## titanium nitride (TiN), +1.5% biaxial strain parallel to (001)
r2SCAN meta-GGA results
near-Fermi-level density of states (DOS, window half-width ≈ 0.2 eV): 0.420 states/eV per atom
Fermi velocity averaged over the Fermi surface: 7.079 10⁵ m/s
directionally averaged bare plasma frequency: 7.689 eV
basal-plane Drude plasma energy ħω_p: 7.617 eV
ωp ∥ c: 7.832 eV
direction-averaged ρλ: 6.126 10⁻¹⁶ Ω m²
observed: unstrained TiN (Fm-3m): plasma energy = 7 eV

## Ag₂Au₃ in C2/m
r2SCAN meta-GGA results
near-Fermi-level density of states (DOS, window half-width ≈ 0.2 eV): 0.249 states/eV per atom

## CuIrSc₂ in Fm-3m
revTPSS results
near-Fermi-level density of states (DOS, window half-width ≈ 0.2 eV): 0.597 states/eV per atom
Fermi velocity averaged over the Fermi surface: 4.881 10⁵ m/s

## B2 PdMn, -1% biaxial strain parallel to (110)
r2SCAN meta-GGA results
remark: not the ground state
near-Fermi-level density of states (DOS, window half-width ≈ 0.2 eV): 0.490 states/eV per atom
spin polarisation of the electronic states near the Fermi level: -44.34 %
maximum atom-resolved spin moment: 4.223 Bohr magnetons
strain energy: 0.841 meV atom⁻¹
average in-plane stress (tensile positive): -1.635 GPa
observed: unstrained PdMn (P4/mmm): ordered moment = 4.4 μB (for Mn, neutron diffraction)

## Al₃Zn in I4/mmm
r2SCAN meta-GGA results
near-Fermi-level density of states (DOS, window half-width ≈ 0.2 eV): 0.350 states/eV per atom
Fermi velocity averaged over the Fermi surface: 14.82 10⁵ m/s
arithmetic mean of the Voigt and Reuss shear moduli: 34.23 GPa
VRH Young's modulus: 91.09 GPa
elastic stiffness constant C11: 131.6 GPa
elastic stiffness constant C12: 73.82 GPa

## ordered Hf₀.₅Zr₀.₅C in P4/mmm
r2SCAN meta-GGA results
near-Fermi-level density of states (DOS, window half-width ≈ 0.2 eV): 0.117 states/eV per atom

## ε-dititanium nitride, ε_[110] = +0.75%, uniaxial
r2SCAN meta-GGA results
near-Fermi-level density of states (DOS, window half-width ≈ 0.2 eV): 0.460 states/eV per atom
strain energy: 0.831 meV atom⁻¹
uniaxial stress (tension positive): 2.813 GPa

## GaCuRhTi in F-43m
r2SCAN meta-GGA results
near-Fermi-level density of states (DOS, window half-width ≈ 0.2 eV): 0.752 states/eV per atom
Fermi velocity averaged over the Fermi surface: 3.051 10⁵ m/s

## InBaGe in C2/m
HSE06 hybrid DFT results
near-Fermi-level density of states (DOS, window half-width ≈ 0.2 eV): 0.104 states/eV per atom

## MgNi2Ga in P4/mmm
vdW-DF-cx results
near-Fermi-level density of states (DOS, window half-width ≈ 0.2 eV): 0.600 states/eV per atom
Fermi velocity averaged over the Fermi surface: 4.388 10⁵ m/s

## NiPd3In2 in P-3m1
HSE06 hybrid DFT results
near-Fermi-level density of states (DOS, window half-width ≈ 0.2 eV): 0.327 states/eV per atom

## HfTaGaC in P-3m1, -1% biaxial strain in the (11-20) plane
r2SCAN+SOC results
near-Fermi-level density of states (DOS, window half-width ≈ 0.2 eV): 0.288 states/eV per atom
strain energy: 3.512 meV atom⁻¹
average in-plane stress (tensile positive): -3.731 GPa